{"compound": "W(110) (clean) vs. a-SiO2 (4.1 OH nm⁻²)", "system": "initial uptake of (cyclopentadienyl)tris(dimethylamido)hafnium after the inhibitor butyl(dimethylamino)dimethylsilane (100 Pa; a full layer wherever it stays), precursor at 10 Pa", "method": "transition-state theory on rev-vdW-DF2//r2SCAN+rVV10 (no better than guessing on published processes)", "remark": "this method missed its lab check on sticking probabilities; first steps on ideal surfaces, not a film's selectivity; one patch of a glass that a learned potential made; the slab has a lower form; this approach missed its lab check on selectivity; uptake on SiO2 is rough; uptake on W(110) is rough", "log10 of the uptake selectivity for W(110) over SiO2 (ratio of rates) at 150 °C": -6.0, "log10 of the uptake selectivity for W(110) over SiO2 (ratio of rates) at 250 °C": -5.5, "log10 of the uptake selectivity for W(110) over SiO2 (ratio of rates) at 350 °C": -5.1}